Crystal & Functional & Remark & log10 of the desorption rate constant in s⁻¹ at 200 °C & log10 of the desorption rate constant in s⁻¹ at 300 °C & log10 of the desorption rate constant in s⁻¹ at 400 °C \\
\hline
MoOI2(ads) on Mo(111) & detailed balance with unit sticking on rev-vdW-DF2 & this method missed its lab check on binding energies; a bond is so stretched that an adsorbate may be little more than its pieces & -58.4 & -45.0 & -35.5 \\
cyclic adsorbate cyclo[C(CHCH3)CHCHCHCH] on a Rh(211) slab & detailed balance with unit sticking on rev-vdW-DF2 & this method missed its lab check on binding energies & -20.0 & -13.2 & -8.5 \\
H2 adsorbed on the (110) facet of tetragonal-phase MoSi2 terminated by molybdenum and silicon & detailed balance with unit sticking on rev-vdW-DF2 & this method missed its lab check on binding energies & 8.6 & 9.6 & 10.3 \\
CpH* on Ru(10-15) & detailed balance with unit sticking on RPBE//rev-vdW-DF2 & the same calculation in rev-vdW-DF2 missed its lab check on binding energies & 1.0 & 3.8 & 5.8 \\
IrO2 adsorbed on Ir(211) & detailed balance with unit sticking on optB88-vdW//rev-vdW-DF2 & the same calculation in rev-vdW-DF2 missed its lab check on binding energies & -36.4 & -26.9 & -20.2 \\